When AgZn$_2$AlS$_4$ (101) in I$\bar{4}$2m (slab: large) is calculated with the study of adsorption in HSE06 (starting from r2SCAN's structures), the energy of adsorption of CO from the Heyd–Scuseria–Ernzerhof (HSE06) functional is -0.45 eV. When Cu$_{11}$Au$_7$Si$_2$ in P4/mmm is calculated with r²SCAN, the net magnetic moment μ is 0.0 Bohr magnetons per atom. When In$_8$Ge$_6$O$_{21}$(BO$_3$)(PO$_4$) in P1 is calculated with r²SCAN, the formation energy is -1.9 eV/atom. When Sr$_2$CuNi$_2$GaTe$_2$O$_{12}$ in P$\bar{1}$ is calculated with r2SCAN+U, the maximum local magnetic moment is 1.69 μB, the μ$_{0M}$ is 0.00 T and the energy change from FM to the most stable non-FM ordering is -4 meV per magnetic atom.